When ReMn3Zn4 in P4/mmm is calculated with MACE-MPA-0 (machine-learned potential), the elastic constant C11 is 105.5 GPa, the elastic constant C12 is 145.2 GPa, the elastic constant C13 is 112.3 GPa, the elastic constant C33 is 176.4 GPa and the elastic constant C44 is 97.42 GPa.
When Ge5C7 in P3m1 is calculated with PET-OMAD-S (machine-learned potential), the elastic constant C11 is 301.8 GPa, the elastic constant C12 is 108.3 GPa, the elastic constant C13 is 8.69 GPa, the elastic constant C33 is 150.7 GPa and the elastic constant C44 is -57.85 GPa.